At the binary-encounter-Bethe (BEB) theory on Hartree-Fock orbitals with an ωB97M-V threshold level, gaseous Sn(SiCl3)Cl3 (name: trichloro(trichlorosilyl)tin) (remark: not checked against measurements) shows a 100 eV total electron ionisation (EI) cross-section of 21.8 Å², a 200 eV total electron ionisation (EI) cross-section of 16.9 Å², a 500 eV total electron ionisation (EI) cross-section of 9.64 Å² and a 1000 eV total electron ionisation (EI) cross-section of 5.77 Å². According to B2GP-PLYP-D3(BJ)//ωB97X-D3(BJ), the gas-phase dissociative electron attachment e⁻ + SnCl3(OiPr) → SnCl3 + OiPr⁻ (remark: not checked against measurements) has a reaction threshold energy from thermochemistry at 0 K of 1.45 eV. According to DFT (PBEsol), cubic cobalt disilicide (space group Fm-3m, cubic) (fluorite structure, uniaxial tension along [100], all other stress components relaxed) (remark: past the first instability in r2SCAN) has a true stress at 60% elongation of 41.1 GPa, a true stress at 62.5% elongation of 40.8 GPa, a true stress at 65% elongation of 40.5 GPa and a true stress at 67.5% elongation of 40.1 GPa. At the unimolecular rate theory on ωB97M(2)//PBE0-D3(BJ) level, gaseous CH2CHNCH2 (10 Pa in 100 Pa of N2) (remark: the same calculation in ωB97M-V missed its lab check on main-group rates; faster routes may be missing) shows a log10 of an upper bound on the summed rates of all one-step unimolecular decomposition channels in s⁻¹ at 100 °C of -32.9, a log10 of an upper bound on the summed rates of all one-step unimolecular decomposition channels in s⁻¹ at 200 °C of -22.0, a log10 of an upper bound on the summed rates of all one-step unimolecular decomposition channels in s⁻¹ at 300 °C of -15.1, a log10 of an upper bound on the summed rates of all one-step unimolecular decomposition channels in s⁻¹ at 400 °C of -10.3 and a T at which k_uni,max = 0.01 s⁻¹ (upper bound, all one-step unimolecular decomposition channels) of 725 °C. At the LAK on r2SCAN geometries level, an H on metal at interstitial H (charge -1) in amorphous InGaZnO4 (cooled at 3 K/ps) (remark: such values missed their lab check, which had only other elements; a learned potential made the glass; most sites include a lasting rearrangement of the glass; most sites probably have a lower form) shows a size of the quadrupole coupling C_Q of ²H (mean over the 5 sites where it's bonded to 1 In and 1 Zn) of 0.058 MHz, a size of the quadrupole coupling C_Q of ²H (mean over the 3 sites where it's bonded to 1 In and 2 Zn) of 0.035 MHz and a size of the quadrupole coupling C_Q of ²H (mean over the 4 sites where it's bonded to 2 Zn) of 0.047 MHz. At the r2SCAN meta-GGA level, hexagonal silicon carbide (space group P63mc, hexagonal) (4H, (11-20)[0001] shear, all other stress components relaxed) (remark: past the first instability in r2SCAN) shows an interatomic distance of the most elongated Si-C neighbor pair at 35% applied shear strain of 2.119 Å, an interatomic distance of the most elongated Si-C neighbor pair at 36.5% applied shear strain of 2.161 Å and an interatomic distance of the most elongated Si-C neighbor pair at 38.5% applied shear strain of 2.256 Å. According to HSE06 on r2SCAN geometries, an O atom (bonded to 3 Zn; 3.06 Å from the defect) at interstitial H (charge -1; as H on metal; nearest metals Zn at 1.7 Å, In at 1.9 Å, Zn at 2.8 Å, Zn at 2.9 Å and Zn at 3.2 Å) in amorphous oxide with a metal composition of In:Ga:Zn = 1:3:6 (remark: such values missed their lab check; a learned potential made the glass; usually not the lowest form at this charge) has an electric quadrupole coupling constant C_Q of the O-17 nucleus of 4.80 MHz. According to PBEsol ΔSCF on r2SCAN+rVV10 geometries, an N atom (in C3H9HfNO; bonded to 2 C and Hf) of the adsorbed product of the step (O)2Hf(NEtMe)2* + H2O → (O)2Hf(NEtMe)(OH)* + HNEtMe (earlier: Hf(NEtMe)4 binds at O-H and loses NEtMe as HNEtMe, then the grafted group loses NEtMe as HNEtMe to another O-H) on hydroxylated monoclinic HfO2(-111), with 2.3 terminal OH and 2.3 bridging OH per nm² (coverage 0.76 per nm²) (remark: not checked against measurements; the product may have lower forms) has a N 1s core-electron binding energy (CEBE) relative to that of N with 2 C and one Hf as bonded neighbors in the free TEMAH molecule of -0.11 eV.